Computed values

Within CCSD(T)//ωB97X-D3(BJ), F⁺ fragment ion production via e⁻ + OsF₄ → OsF₃ + F⁺ + 2e⁻ in the gas phase (remark: not checked against measurements; a ground state's spin is unsure) is found to have a thermochemical threshold at 0 K of 21.63 eV.
Within r2SCAN+rVV10, a freestanding (110)-oriented Hf₀.₅Zr₀.₅O₂ thin film 12 cation layers thick, cut from the ferroelectric orthorhombic Pca2_1 phase (c-axis polarization, alternating hafnium and zirconium planes, uncovered surfaces) (remark: not checked against measurements) is found to have a surface energy γ (mean of both faces) of 1.97 J/m², an energy with respect to the bulk monoclinic (P21/c) phase of 415.9 meV per cation, an E_rel of the parent crystal (reference: bulk monoclinic P21/c) of 39.3 meV per cation and an absolute value of the vacuum-level discontinuity across the film of 0.01 eV.
Within r2SCAN+rVV10, an inhibitor layer of 1,2-ethanedithiol (bound by ethanedithiol → C2H5S2* + ½ H2) on clean Ru(0001) (1.57 nm² periodic slab model) (remark: this method missed its lab check on layers' densities and losses) is found to have a differential reaction energy per molecule between coverages of 0 and 0.6 nm⁻² of -3.82 eV, a differential reaction energy per molecule between coverages of 0.6 and 1.3 nm⁻² of -3.57 eV, a differential reaction energy per molecule between coverages of 1.3 and 1.9 nm⁻² of -3.41 eV, a differential reaction energy per molecule between coverages of 1.9 and 2.5 nm⁻² of -3.33 eV, a differential reaction energy per molecule between coverages of 2.5 and 3.2 nm⁻² of -3.10 eV and a differential reaction energy per molecule between coverages of 3.2 and 3.8 nm⁻² of -1.69 eV.
An O atom (bonded to 2 In and 1 Ga; 2.92 Å from the defect) at an O vacancy holding one H (charge +1; as H on metal; the missing O was bonded to 2 In and 1 Ga; nearest metals In at 1.9 Å, In at 2.1 Å, Ga at 2.6 Å, Ga at 3.1 Å and Ga at 3.3 Å) in amorphous ternary oxide containing indium and gallium in a mole ratio of 2 to 1 was studied in DFT (r2SCAN) (remark: such values missed their lab check; a learned potential made the glass), where its NQCC C_Q for ¹⁷O equals 5.39 MHz and its electric-field-gradient (EFG) asymmetry η equals 0.73.